crystal & symmetry & system & method & r²SCAN adsorption energy of H [eV] \\
\hline
TaRu3 & Pm-3m & (111) surface & DFT-r2SCAN & -0.794 \\